Calculated properties

crystal  symmetry  system  method  remark  result
Sr3V2O8 (strontium orthovanadate)  R-3m  Cu_V, on 1 of 4 sublattice sites  r2SCAN+rVV10  -  net spin moment of the cell 2 μB; largest spin moment on one atom 0.731 μB
Ni2Ge  P63/mmc  Pd substituting for Ni (11-fold site), 1 in 24  r2SCAN-L  -  density of states within about 0.4 eV of the Fermi level 0.576 states/eV per atom
Ba3 Nb2 S7  I4/mmm  V_Ba⁰ (12-fold site), 24 atoms per supercell  rev-vdW-DF2  doubtful: the average over energy may be far from the value at the Fermi level itself, and can even change the other way  density of states within about 0.4 eV of the Fermi level 0.266 states/eV per atom
Ag1 Cu4 In1  F-43m  Ag_Cu⁰, vs. pure elements, 24 atoms/cell  PET-OMat-S (machine-learned potential)  -  formation energy 0.4 eV
Nb5 Ta4  P-3m1  (10-10) surface plane, slab thickness = 4.0 Å  HISS  -  density of states within about 0.2 eV of the Fermi level 0.928 states/eV per atom
Cu1 Mg1 Pd2  Fm-3m  -  DFT (r2SCAN)  -  volume 14 Å³/atom
As1 Cu1 Ge1 Zr1  P4/nmm  -  DFT (r2SCAN)  -  density of states within about 0.2 eV of the Fermi level 0.140 states/eV per atom
Cu2 Hf1 Si2  I4/mmm  (100) surface plane, slab thickness = 7.4 Å  rev-vdW-DF2  -  computed band gap 0.0 eV